Calculated properties

formula	system	theory	remark	stable charge with the Fermi level at the VBM of β-Ga$_2$O$_3$ [e]	most stable charge state q with Fermi level at the conduction-band minimum of β-Ga$_2$O$_3$ [e]
W on Ga's site near the interface of amorphous Al2O3 on β-Ga2O3(-201)	2.3 Å into the β-Ga2O3 from interface 1	TASK	one site in one model; shallow levels aren't counted	3	0.00